First-principles data

transition-state theory on HSE06-D3(BJ)//r²SCAN+rVV10 gives the reaction [C4H12NSi]* + Mo(CO)6 → [C4H12NSi]Mo(CO)5* + CO at a full inhibitor layer of bis(dimethylamino)dimethylsilane (bound by SiMe2(NMe2)2 + H* → SiC4H12N* + C2H7N; 2.1 per nm²) on OH-terminated amorphous SiO2 (4.1 OH nm⁻²) (1.45 nm² cell, gas at 10 Pa) (remark: not checked against measurements; one patch of a glass that a learned potential made; the slab has a lower form; with estimated vibrations) a log10 of the net rate per site in s⁻¹, ignoring competing reactions (150 °C) of -14.3, a log10 of the net rate per site in s⁻¹, ignoring competing reactions (250 °C) of -11.6 and a log10 of the net rate per site in s⁻¹, ignoring competing reactions (350 °C) of -9.7.